- C (space group Fd-3m), (111) surface, 18.5 Å film, hydrogen-capped: DFT (LDA) electron affinity 0.98 eV